Calculated properties

BiAsS3 (space group Pmn2_1) by DFT-LDA (remark: doubtful: it includes the strain energy of another functional's geometry) -> formation energy referenced to the Pnma phases of As2S3 and Bi2S3 49.28 meV per atom